First-principles data

formula; space group; system; functional; result
SrAuF6; C2/m; recoil-free γ-ray resonance absorption by gold-197; r2SCAN; "quadrupole splitting (Au) 2.32 mm/s; field gradient Vzz (Au) 21.2 ×10²¹ V/m²; field gradient's asymmetry (Au) 0.43"
Ti4NbIr; C2/m; recoil-free γ-ray resonance absorption by iridium-193; r2SCAN; "quadrupole splitting (Ir) 1.09 mm/s; field gradient Vzz (Ir) 6.24 ×10²¹ V/m²; field gradient's asymmetry (Ir) 0.91"
PdAuSe2; R-3m; recoil-free γ-ray resonance absorption by gold-197; r2SCAN; "quadrupole splitting (Au) -3.82 mm/s; field gradient Vzz (Au) -36.0 ×10²¹ V/m²; field gradient's asymmetry (Au) 0.00"
Ac2MgIrO6; P21/c; 193Ir Mössbauer spectrum; r2SCAN; "quadrupole splitting (Ir) -4.21 mm/s; field gradient Vzz (Ir) -27.3 ×10²¹ V/m²; field gradient's asymmetry (Ir) 0.09"